{"compound": "α-cristobalite SiO₂(101) surface with 4.9 single silanol groups per nm²", "system": "band of the rock of CH3 bonded to N (mixed with the antisymmetric N-C stretch of CH3 bonded to N; the 2nd highest in wavenumber of 3 such; 8 modes per cell) at the reacting site after the step O-H* + Mo(NMe2)4 → O-Mo(NMe2)3* + HNMe2, lateral cell size 1.6 nm²", "method": "PBEsol", "remark": "such values missed their lab check in r2SCAN+rVV10; the product may have lower forms", "mean harmonic wavenumber weighted by IR intensity [cm⁻¹]": 1025}
{"compound": "amorphous InGaZnO₄ with a surface OH density of 6.9 nm⁻²", "system": "band of the twist of CH2 bonded to C and O (3 modes per cell) at the reacting site after the step O-H* + Si(OEt)4 → O-Si(OEt)3* + EtOH, lateral cell size 1.2 nm²", "method": "PBEsol", "remark": "such values missed their lab check in r2SCAN+rVV10; one small patch, and a learned potential made the glass; the product may have lower forms", "mean harmonic wavenumber weighted by IR intensity [cm⁻¹]": 1261}
{"compound": "H-passivated Si(100)-2×1 surface made up of H–Si–Si–H dimers", "system": "band of the skeletal bend at CH bonded to two C (the higher in wavenumber of 2 such; one mode per cell) at the reacting site after the step Si-H* + CoCp2 → Si-C5H5* + CoH(C5H5), lateral cell size 1.2 nm²", "method": "PBEsol", "remark": "the product may have lower forms", "harm. freq. [cm⁻¹]": 803}
{"compound": "Ru(0001) (clean)", "system": "band of the C-H stretch of CH3 bonded to N (the 2nd highest in wavenumber of 7 such; 2 modes per cell) at the reacting site after the step Ta(NMe2)5 → Ta(NMe2)4* + NMe2*, lateral cell size 1.0 nm²", "method": "r²SCAN+rVV10", "remark": "such values missed their lab check in r2SCAN+rVV10; the product may have lower forms", "mean harmonic wavenumber weighted by IR intensity [cm⁻¹]": 3111, "fundamental frequency in the Morse oscillator model [cm⁻¹]": 2984, "harmonic vibrational frequency upon H-to-D isotopic substitution [cm⁻¹]": 2296}